Compound; Symmetry; Theory; Result
Ti3CO8; P1; PBEsol; "crystal density 2.037 g cm⁻³; mean nearest-neighbor separation 1.628 angstrom; lattice constant a 5.147 angstrom; b-axis length 7.276 angstrom; lattice constant c 7.299 angstrom; mean bond length between the Ti site and its 4 nearest neighbours 1.809 angstrom"
GaCr2C; R3m, rhombohedral; MACE-MPA-0 (machine-learned potential); "Hill shear modulus 78.25 GPa; Young's modulus E in the Hill approximation 204.4 GPa; elastic constant C11 309.6 GPa; elastic constant C12 102.8 GPa; elastic constant C13 116.4 GPa; elastic constant C33 291.1 GPa"